DFT results

| Formula | Symmetry | System | Theory | Magnetic moment [μB per atom] |
|---|---|---|---|---|
| BaLa2FeS5 | I4/mcm | ferromagnetic | MS-B86bl | 0.44 |
| Sc2TiLaO6 | R3 | - | DFT (PBEsol) | 0.10 |
| NiCoSi | P4/nmm | - | PBEsol+SOC | 0.12 |
| La2Fe17 | R-3m | - | DFT (PBEsol) | 1.61 |
| Ni3Ag2Cu2 | I4mm | - | DFT (PBEsol) | 0.11 |
| FeIn2 | Fddd | at the lattice parameters of OsIn2 | HSE06 hybrid DFT | 0.91 |
| Ni5B2 | Cmmm | ferromagnetic | DFT (PBEsol) | 0.13 |
| Mo4CrMn3 | P4/mmm | - | AM05 | 0.44 |
| MnNi6Mg | P-6m2 | - | r2SCAN-L | 0.79 |
| Fr2CuF5 | P4/mmm | - | HSE06 hybrid DFT | 0.25 |
| Cs2MnF6 | P-3m1 | - | DFT-LDA | 0.33 |
| Fe2Co7Pt3 | Cm | biaxially strained by -2% in the (001) plane | HSE12s | 1.82 |
| CoPt4 | I4/mmm | - | DFT-LDA | 0.52 |
| CsGdCdSe3 | Cmcm | - | DFT (PBEsol) | 1.17 |
| Sc3TiC2 | P6_3/mmc | under 6 GPa pressure | DFT (PBEsol) | 0.18 |
| Fe2TeO6 | P42/mnm | - | DFT (PBEsol) | 0.29 |